Simulation summary

* TiWAlSn3 (Cc): PBEsol+SOC (remark: doubtful: it includes the strain energy of another functional's geometry) mixing energy relative to TiWSn₄ and TiWAl₄ in the Fdd2 structure 16.41 meV atom⁻¹
* TiWAl2Sn2 (Cc): DFT-PBEsol (remark: doubtful: the cell and its end members may not have kept one structure) mixing energy relative to TiWSn₄ and TiWAl₄ in the Fdd2 structure 22.61 meV atom⁻¹